[TPSS] tetragonal HfTaMoRu (#99): density of states within about 0.2 eV of the Fermi level = 0.745 states/eV per atom, mean Fermi velocity = 3.977 10⁵ m/s
[rev-vdW-DF2+U] monoclinic HgMgZnS2Se (#6): computed band gap = 0.37 eV
[DFT-PBEsol] wurtzite GaP (P63mc): bulk modulus = 84 GPa; vs experiment: GaP (zincblende, F-43m): bulk modulus 88.7 GPa
[DFT-PBEsol] orthorhombic Y2RuP (#38): lowest optical phonon at the zone centre (negative if imaginary) = 98.16 cm⁻¹, electron-phonon coupling constant λ = 0.537, electrons' mean free path at 300 K = 3.719 nm
[TM] orthorhombic TiCoNi (#74): net magnetic moment = 0.19 μB/atom
[DFT (r2SCAN)] tetragonal Ti5Pt3 (#115): computed band gap = 0.00 eV
[hybrid DFT (HSE06)] SiSb2Se4 (R-3m): computed smallest direct gap = 0.351 eV
[SevenNet-0 (machine-learned potential)] rhombohedral BaCu2Sn (#166): bulk modulus = 47 GPa
[DFT-PBEsol] Ca3NF3 (P21/m): lowest optical phonon at the zone centre (negative if imaginary) = 77.29 cm⁻¹, mean electronic relative permittivity = 3.307, long-wavelength refractive index (mean over directions) = 1.819
[DFT-PBEsol] trigonal Y3LuO6 (#156): mean electron effective mass = 0.79 m_e
[N12] AuSnIn2 (Pm): volume = 24.3 Å³/atom
[HSE06+D3] orthorhombic SrSeS (#63), on the lattice of BaSeS: computed smallest direct gap = 2.107 eV
[PET-OMat-S (machine-learned potential)] CsRb3Te2 (P-4m2): shear modulus (Hill average) = 4.78 GPa, Young's modulus (Hill average) = 12.51 GPa, elastic constant C11 = 16.40 GPa, elastic constant C12 = 8.83 GPa, elastic constant C13 = 7.05 GPa, elastic constant C33 = 18.64 GPa
[hybrid DFT (HSE06)] SrNiSi (P4/nmm), +1% biaxial strain in the (001) plane, other dimensions held: lowest optical phonon at the zone centre (negative if imaginary) = 70.69 cm⁻¹
[DFT (r2SCAN)] Ga4Al2BP7 (R3m) (remark: doubtful): lattice thermal conductivity along the c axis at 300 K = 13.26 W/(m K)
[GAM] rhombohedral In2Ga2PSb3 (#160): formation energy = -0.09 eV/atom